Simulation summary

a-InGaZnO4 cooled at a rate of 3 × 10¹² K/s, O atom (neighbours Ga at 1.87 Å (which has 4 O), Zn at 2.13 Å (4 O), In at 2.27 Å (5 O), In at 2.53 Å (4 O); 1.94 Å from the defect) at an O vacancy (charge +1; the missing O was bonded to 2 In and 1 Zn; nearest metals In at 2.0 Å, In at 2.1 Å, Zn at 2.1 Å, Ga at 2.9 Å and Zn at 3.4 Å); LAK on r2SCAN geometries (remark: a learned potential made the glass; this form is never the stable one in HSE06); site-projected s spin magnetisation (PAW sphere) 0.008 electrons; on-site p spin magnetisation within the PAW radius 0.035 electrons
SiO2(101) surface (α-cristobalite) bearing 4.9 OH/nm² as single silanols, reaction O-Hf(C5H5)(NMe2)(OH)* + H2O → O-Hf(C5H5)(OH)2* + HNMe2 (co-reactant's ligand exchange; following O-H* + HfCp(NMe2)3 → O-Hf(C5H5)(NMe2)2* + HNMe2 and then O-Hf(C5H5)(NMe2)2* + H2O → O-Hf(C5H5)(NMe2)(OH)* + HNMe2; the grafted Hf is bonded to one O of the surface), surface supercell of 1.63 nm²; rev-vdW-DF2//r2SCAN+rVV10 (remark: not checked against measurements); adsorption energy of the reactant before it reacts (negative values mean binding) -0.70 eV; ΔE_rxn from the separated reactants to the separated products -0.55 eV; energy of the adsorbed products relative to the separated reactants, before desorption -1.23 eV; energy required to desorb the gaseous product 0.68 eV
the reaction Cu(hfac)* → Cu(CF3C(O)CC(CF3)O)* + H* on Cu(111), hfac: hexafluoroacetylacetonate; RPBE//rev-vdW-DF2; Ea from the adsorbed reactant 3.33 eV
gas-phase reaction Ti(OMe)3(OtBu) → Ti(OMe)2(OtBu) + OMe; a collision-limit estimate on PBE0-D3(BJ) (remark: not checked against measurements); log10(k∞,max/s⁻¹) at 200 °C -21.5; log10(k∞,max/s⁻¹) at 300 °C -14.2; log10(k∞,max/s⁻¹) at 400 °C -9.2